First-principles data

| Compound | Space group | System | Theory | Remark | Enthalpy relative to the R32 structure [meV/atom] |
|---|---|---|---|---|---|
| YAlO3 | R-3c | at 4 GPa | WC | doubtful: it includes the strain energy of another functional's geometry | -254.5 |